{"formula": "Si", "case": "Te–C complex (Te_Si–C_Si), total spin moment of 1 μB in the +1 charge state and 0 μB in the 0 charge state", "xc": "HISS", "remark": "such values missed their lab check", "emission FWHM at 0 K for electron capture in charge state +1 [eV]": 0.18, "emission linewidth at 0 K for hole capture by the 0 charge state [eV]": 0.18}